Calculated properties

1. La2Ni4AgSi3 (P-4m2): r2SCAN volume 16.7 Å³ per atom
2. CsSrCu2Cl6 (P-1): r²SCAN+U+rVV10 volume 26.7 Å³ per atom
3. La5B2O2N4 (C2/m): r2SCAN volume 15.2 Å³ per atom
4. monoclinic Ag₂Ni₂AsO₆ (No. 12): r²SCAN+U volume 12.1 Å³ per atom